Calculations on C₁₁H₂₀PPd [P1̄] with r2SCAN+rVV10 yield an electron mass (at 6° from b) of 1.9 m_e, an electron mass (at 16° from [1−11]) of 9.0 m_e and an electron mass (at 18° from [10−1]) of 38 m_e.
Calculations on Sc₃SeS₃ [I4₁32] with r2SCAN meta-GGA yield a bulk modulus of 70 GPa.